First-principles data

Compound & Case & Method & Remark & Frozen-ion elastic constant C33 [GPa] \\
\hline
Y- and V-codoped o-Hf0.5Zr0.5O2 (Pca2₁), Y at 9.38% and V at 9.38% of the cation sublattice & zero external stress, one Hf13Zr13Y3V3O64 SQS supercell, one domain, index 1 for the long axis and 3 for the polar axis, pointing along P relative to fluorite & r2SCAN+rVV10 & the polar phase is strongly distorted & 436 \\